Simulation summary

crystal & symmetry & system & theory & remark & specific surface energy [J/m^2] \\
\hline
NiCuAl$_{2}$ & P4/mmm, tetragonal & (110) surface, 6.2-Å-thick slab & GGA-PBE & doubtful: it includes the strain energy of another functional's geometry & 1.24 \\
Ag$_{3}$Sn & Pmmn, orthorhombic & (100) surface, 7.1-Å-thick slab & GGA-PBE & doubtful: it includes the strain energy of another functional's geometry & 0.44 \\
V$_{2}$Cl & C222, orthorhombic & (001) surface, 5.7-Å-thick slab & GGA-PBE & - & 3.79 \\
Hf$_{3}$Sb & P6$_{3}$/mmc, hexagonal & (0001) surface, 7.7-Å-thick slab & PET-MAD-S 1.6 (machine-learned potential) & - & 1.57 \\
SrCu$_{2}$Ga & R-3m, rhombohedral & (11-20) surface, 8.4-Å-thick slab & PET-MAD-S 1.6 (machine-learned potential) & - & 1.08 \\
AlAs & - & (110) surface, 8.0-Å-thick slab & GGA-PBEsol & - & 0.80 \\
ZrMoN2 & P-6m2 & (11-20) surface, 7.4 Å film & PET-OMAD-S (machine-learned potential) & - & 1.81 \\
ordered GaP$_{0.6}$As$_{0.4}$ & R3m, rhombohedral & (11-20) surface, 5.9-Å-thick slab & PET-OMAD-S+D3(BJ) (machine-learned potential) & - & 1.08 \\